First-principles data

formula  system  theory  remark  result
bare Ir(111)  C atom (bonded to O and Mo, and to Ir of the surface; one of 3 alike) of intact adsorbed Mo(CO)6, coverage 0.98 per nm²  r²SCAN ΔSCF on r²SCAN+rVV10 geometries  its lab check passed, but had no case like this; at best metastable, as a reacted form is lower  C 1s BE (vs. EF, one-point calibration to experiment) 285.89 eV
clean Si(100)-p(2×2) buckled-dimer surface after addition of 6.8 HF per nm²  recoil ejection of SiF3 from the surface, T = 0 K, supercell area 1.18 nm², one trajectory following a 4.895 eV outward normal recoil of the whole SiF3 species, with its Si atom 1.17 Å deeper than the topmost atom and 1 Si–Si bond to the surface  r²SCAN molecular dynamics  -  maximum retarding force on the recoiling SiF3 fragment 2.29 eV/Å; Δz of SiF3 at F_max 0.88 Å; SiF3 desorption angle, measured from the normal as it comes clear 21 °; translational kinetic energy of SiF3 parallel to the surface at the moment of escape 0.06 eV; rovibrational kinetic energy of SiF3 as it clears the surface 0.06 eV; kinetic energy in the slab upon escape of the SiF3 species 0.48 eV
amorphous InGaZnO4  Ga atom (neighbours O at 1.80, 1.88 and 1.90 Å; H at 1.58 Å; nearest metal Zn at 3.23 Å; 1.58 Å from the defect) at an O vacancy holding one H (charge -1; as H on metal; the missing O was bonded to 2 Ga and 1 Zn; nearest metals Zn at 1.6 Å, Ga at 1.8 Å, Ga at 1.9 Å, Zn at 3.2 Å and In at 3.3 Å)  LAK on r²SCAN geometries  such values missed their lab check; a learned potential made the glass; it may ionize in a larger cell; metals trap two of the electrons, and in HSE06 such forms are almost never as stable as charge +1  nuclear quadrupole coupling constant C_Q of ⁷¹Ga 20.4 MHz; EFG asymmetry parameter η 0.84
hydrogen interstitial defect in a-In-Zn-O, In/Zn = 1/1  averaged over 5 sites, each with 2 In neighbours  DFT-HSE06  a learned potential made the glass; not checked against measurements; in r2SCAN it would probably ionise first at some sites; a larger cell would probably lower r2SCAN's barrier at some sites  minimum one-step diffusion barrier for H hopping between metal neighbors in the -1 charge state 0.73 eV
a-Si3N4 with 4.3 NH2/nm² and 4.3 NH/nm²  C atom (bonded to 3 H and O; one of 4 alike) of intact adsorbed Hf(OMe)4, adsorbed at an areal density of 0.86/nm²  HSE06 ΔSCF on r²SCAN+rVV10 geometries  not checked against measurements; one small patch, and a learned potential made the glass; the surface is metastable, as it has a lower form  shift in carbon 1s binding energy from that of C bonded to 3 H and O in vapor-phase hafnium tetramethoxide -1.43 eV
a-InGaZnO (In:Ga:Zn = 10:1:1)  In atom (bonded to 6 O at 2.03 to 2.64 Å), pristine, quenched model 3  r²SCAN with semicore states  such values missed their lab check, which had only other elements; a learned potential made the glass  ¹¹⁵In quadrupole coupling C_Q (eQV_zz/h) -288 MHz
bimolecular gas-phase abstraction step H + RhCl(PF3)2 → Rh(PF3)2 + HCl  -  ωB97X-D3(BJ)  -  transition-state entropy at 298 K and 1 bar (relative to the separated reactants, doublet path) -80.5 J/(mol K); zero-point contribution to the transition-state enthalpy (relative to the separated reactants, doublet path) 9.6 kJ/mol
the gas-phase dissociative ionization e⁻ + SiHFBr2 → SiHFBr + Br⁺ + 2 e⁻  -  CCSD(T)//ωB97X-D3(BJ)  not checked against measurements  0 K thermochemical threshold energy 15.72 eV
hydroxylated (101) surface of α-cristobalite SiO2, 4.9 OH nm⁻², all single silanols  reaction O-HfCl3* + H2S → O-HfCl2(SH)* + HCl (co-reactant's ligand exchange; following O-H* + HfCl4 → O-HfCl3* + HCl; the grafted Hf is bonded to one O and one OH of the surface), A = 1.63 nm² per surface cell  r²SCAN+rVV10  -  ZPE correction to the adsorption energy of the unreacted adsorbed state 0.09 eV; ΔE_ZPE of the overall reaction, from separated reactants to separated products -0.01 eV
aqueous oxidation of the Ge-Ge bond of GeH2(GeH3)-GeH3 (a cluster model of germanium) by H2O2 with HF  3 additional explicit water molecules, 1 M preassociated etchant, single-step oxidation  ωB97M-V/C-PCM//B3LYP-D4  this method missed its lab check; the change with temperature is unreliable; B3LYP-D4 and ωB97M-V disagree, so the saddle may be misplaced; probably too high, as this functional overestimates saddles with a long O-O bond; ωB97M-V's barriers for Ge and SiGe are far above those from measured etch rates  log10 of the per-bond transition state theory rate in s⁻¹ at 80 °C with 1 M preformed etchant complex -15.0
C at the Σ11 (113)[1-10] STGB in fcc Rh  interstitial, 2.78 solute atoms/nm²  r²SCAN + Landauer transport  this method missed its lab check on pure metals' clean boundaries  RA_doped − RA_clean 0.040 fΩ m²; resistance–area product (RA) 0.235 fΩ m²; average probability of electron reflection 35.6 %; conductance per area from the Landauer formula 1.519 ×10¹⁵ S/m²
reaction Ni(PF3)* → Ni* + PF3* on Ni-terminated δ-Ni2Si(100) (axes b < a < c)  -  RPBE//rev-vdW-DF2  this method puts whole depositions too far uphill  reaction energy with each species adsorbed separately 0.00 eV
the aqueous half-reaction [MoOF2(OH)(H2O)2] + H⁺ + e⁻ ⇌ [MoF2(OH)2(H2O)2]  -  ωB97M-V/C-PCM//B3LYP-D4 with no outer waters  the same calculation in ωB97M-V/SMD missed its lab check; a structure keeps a stray imaginary mode  E°_red (vs. SHE) -0.13 V
SiH3 neutral loss (Bi(SiH3)2⁻ → Bi(SiH3)⁻, gas phase)  -  ωB97M-V//ωB97X-D3(BJ)  not checked against measurements  dissociation energy (T = 0 K) 2.33 eV
Fe/1H-MoTe2 free-standing monolayer with one Te2 double vacancy, both Te atoms of a column removed (one Fe atom)  -  rev-vdW-DF2 on r²SCAN+rVV10 geometries  the same calculation in r2SCAN+rVV10 missed its lab check  depth of the deepest binding site below the free-atom energy (positive if bound) 3.74 eV; energy at the top of the pass-through barrier, relative to the atom far from the sheet -3.04 eV; energy relative to an adatom on the pristine sheet at its deepest site -2.26 eV; energy of the penetration transition state referenced to the adatom on the pristine sheet -1.56 eV
N* on clean Ge(100) (asymmetric-dimer p(2×2) phase)  areal density of adsorbates: 0.78 nm⁻²  HSE06-D3//r²SCAN+rVV10  the same calculation in r2SCAN+rVV10 missed its lab check; the gap nearly closes, so it's sensitive to the cell and method; a bond of the surface opens  adsorbate binding energy Eb (more negative = stronger binding) -3.56 eV; adsorption energy using one-half the total energy of free N2 as the zero 1.35 eV